bare Mo(110) versus amorphous SiO2 with 4.1 OH per nm², initial uptake of HfCl4 after the inhibitor pyridine (100 Pa; a layer with a one-molecule gap in each cell wherever it stays), precursor at 10 Pa by transition-state theory on rev-vdW-DF2//r2SCAN+rVV10 (no better than guessing on published processes) (remark: this method missed its lab check on sticking probabilities; first steps on ideal surfaces, not a film's selectivity; one patch of a glass that a learned potential made; the limits are for a further step that takes 1 s or no time; the slab has a lower form; this approach missed its lab check on selectivity; uptake on Mo(110) is rough) → lower limit of log10 of the uptake rate on Mo(110) over that on SiO2 (150 °C) -8.7, lower limit of log10 of the uptake rate on Mo(110) over that on SiO2 (250 °C) -10.0, lower limit of log10 of the uptake rate on Mo(110) over that on SiO2 (350 °C) -10.4, upper limit of log10 of the uptake rate on Mo(110) over that on SiO2 (150 °C) 0.1, upper limit of log10 of the uptake rate on Mo(110) over that on SiO2 (250 °C) 0.3, upper limit of log10 of the uptake rate on Mo(110) over that on SiO2 (350 °C) 0.6